Within rev-vdW-DF2, Al(acac)(CH3)* → Al(CH3)* + acac* on the Al-terminated NiAl(100) surface (acac: acetylacetonate) (remark: this method puts whole depositions too far uphill) is found to have a reaction energy (each species adsorbed separately) of 0.06 eV.

Within rev-vdW-DF2 on r²SCAN+rVV10 geometries, the reaction Si-O + CH3OH → Si-OCH3 + H-O of one molecule with one Si-O bond in HfSiO4 in the amorphous state (at one 1.63 Å bond picked as typical, with the attacked Si bonded to 4 O, and the leaving O to 1 Si and 1 Hf at an angle of 137° to the bond) (remark: barely checked against measurements; a learned potential made the glass; other bonds change too; probably about 0.2 eV too low, to judge by coupled cluster on molecules; the search is unsure in glasses with a metal; the highest of 2 saddles; includes the molecule's move from another atom, where it may react more easily; the attacked bond doesn't fully break; a higher saddle may lie on the way) is found to have an activation barrier (from the molecule's lowest state beside the bond) of 1.88 eV.